Q: What does PET-OMat-S (machine-learned potential) give for LaCoGa3 [I4mm, no. 107]?
A: The E_f is -0.51 eV atom⁻¹.

Q: What does HSE06 give for Ru3Zn [P-6m2, no. 187]?
A: The lowest optical phonon frequency at Γ (imaginary shown as negative) is 97.46 cm⁻¹.

Q: What does PBEsol give for LaAu2ZnGa [F222, no. 22]?
A: The volume is 20.5 Å³/atom.

Task: estimate the HSE06 result for Cs2ScAlTe4 [C2, no. 5] (+3% biaxial strain in the (001) plane, other dimensions held).
Answer: theoretical energy band gap 2.88 eV

Task: estimate the PBEsol result for Rh2Ni2Mg3In [Fmmm, no. 69].
Answer: electronic DOS in a window of about ±0.2 eV centered on the Fermi energy 0.236 states/eV per atom

Q: What does HSE06 give for Sr2NaLaIr [P4/mmm, no. 123]?
A: The electronic DOS in a window of about ±0.2 eV centered on the Fermi energy is 0.511 states/eV per atom, the Voigt–Reuss–Hill shear modulus is 15.64 GPa, the isotropic Young's modulus in the Voigt–Reuss–Hill (VRH) scheme is 39.89 GPa, the elastic constant C11 is 47.34 GPa, the elastic constant C12 is 11.00 GPa and the elastic constant C13 is 18.10 GPa.

Q: What does WC give for SrAuLiSi2 [I-4m2]?
A: The volume is 19.1 Å³/atom.

Q: What does GW (G0W0 from HSE06) give for Na2PbCdCl6 [R3, no. 146] (+0.5% uniaxial strain along [1-100])?
A: The theoretical smallest direct gap is 6.128 eV.

Q: What does r²SCAN give for ScIn2AlN4 [P2/m, no. 10]?
A: The mh* (harmonic average over directions) is 0.467 m_0.

Task: estimate the PBEsol result for In2AlGaSe6 [P1].
Answer: E_f -0.58 eV atom⁻¹

Q: What does PET-MAD-S 1.6 (machine-learned potential) give for TaNb3As4P4 [P1, no. 1]?
A: The bulk modulus K is 124 GPa.

Task: estimate the N12 result for PtNi4 [I4/m, no. 87].
Answer: electronic DOS in a window of about ±0.2 eV centered on the Fermi energy 1.531 states/eV per atom, spin polarization around the Fermi energy -75.50 % and largest local spin magnetic moment μ_spin 0.601 μB

Task: estimate the r²SCAN result for Al2SiS [I-42d, no. 122].
Answer: density 2.188 g/cm^3, nearest-neighbor distance averaged over all atoms 2.409 Å, lattice parameter along the a axis 5.545 Å, unit-cell edge length c 11.27 Å and mean distance d_avg of the 4 nearest atoms from the S site 2.424 Å

Task: estimate the TPSSh result for Na2InGaSe4 [I-42m, no. 121].
Answer: theoretical energy band gap 1.62 eV

Task: estimate the PBEsol result for In6PSb5 [C222, no. 21] (at 2 GPa).
Answer: theoretical energy band gap 0.00 eV

Task: estimate the HSE06 result for Ca2Cu2PAs [P-6m2, no. 187] (+0.8% uniaxial strain along [1-100]).
Answer: theoretical energy band gap 0.60 eV